First-principles data

Al4Ga3V2 [C2/m, No. 12] | r2SCAN | states at the Fermi level 0.36 per eV per atom
SrAu5Sb2 [Immm] | r2SCAN | states at the Fermi level 0.33 per eV per atom
Sn3Rh4MnSr2 [P-4m2, No. 115] | r2SCAN | states at the Fermi level 0.43 per eV per atom
NiSr2O4 [Fd-3m, No. 227] | r2SCAN+U | states at the Fermi level 0.49 per eV per atom
HfZrMnCo [P4mm] | r2SCAN | states at the Fermi level 0.73 per eV per atom
Rh2Y3La2 [C2/m, No. 12] | r2SCAN | states at the Fermi level 0.90 per eV per atom
GaZnAu4 [Cmc21, No. 36] | r2SCAN | states at the Fermi level 0.24 per eV per atom
V3O7 [I4/mmm, No. 139] | r2SCAN+U | states at the Fermi level 0.068 per eV per atom
Ca2Cu7Al3 [P2/m] | r2SCAN | states at the Fermi level 0.45 per eV per atom
RhRu2YB2 [Cmmm, No. 65] | r2SCAN | states at the Fermi level 0.52 per eV per atom
ThPd [Pnma] | r2SCAN | states at the Fermi level 0.83 per eV per atom
MgYCa [P4/nmm, No. 129] | r2SCAN | states at the Fermi level 0.88 per eV per atom
Zn6Au5Pd [Cmmm, No. 65] | r2SCAN | states at the Fermi level 0.25 per eV per atom
Ga3Ni4Mn [R-3m, No. 166] | r2SCAN | states at the Fermi level 0.44 per eV per atom
Ga4CuSc5 [P4/mmm, No. 123] | r2SCAN | states at the Fermi level 0.56 per eV per atom
MnPd6Pt [Fm-3m] | r2SCAN | states at the Fermi level 0.98 per eV per atom